## W (Im-3m)
PW91 results
electronic density of states near the Fermi level (within about 0.2 eV): 0.457 states/eV per atom
Fermi-surface average of v_F: 8.283 10⁵ m/s

## Cu (Fm-3m), (110) surface, 6.3 Å film
DFT (PBEsol) results
remark: doubtful
electronic density of states near the Fermi level (within about 0.2 eV): 0.345 states/eV per atom